DFT results

Formula & System & Theory & Remark & Result \\
\hline
low quartz (SiO$_2$) & silicon self-interstitial, charge +3, spin 1/2, about C1 symmetry, nucleus: O with 2 Si at 1.62 to 1.65 Å, 2.53 Å from the atom with the most spin & HSE06 & this charge is never the stable one & principal ¹⁷O hyperfine value (smallest in size) -89.5 MHz; principal ¹⁷O hyperfine value (middle in size) -89.9 MHz; principal ¹⁷O hyperfine value (largest in size) -129 MHz; core-polarization part of the isotropic ¹⁷O hyperfine coupling 8.81 MHz \\
defect of charge +2 consisting of holes self-trapped as a peroxide in non-crystalline InGaZnO$_4$ & on atoms up to a few Å from a valence-band-edge O atom initially bound to Zn at 1.91 Å and to In at 2.04 and 2.10 Å & DD-PBE0 & a learned potential made the glass; not checked against measurements, and a related check on crystals missed; a single hole may be bound too weakly; one site in one model & effective correlation energy U -0.60 eV \\